Calculations on Mg on Al's site next to Mg on Al's site in rhombohedral LaAlO3 (R-3c) with HSE06 (remark: the host may rearrange around Mg_Al–Mg_Al(+1); a level of Mg_Al–Mg_Al may be missing) yield a pair binding energy (Mg_Al× + Mg_Al• -> (Mg_Al-Mg_Al)•, energy cost of separating the pair) of 0.52 eV.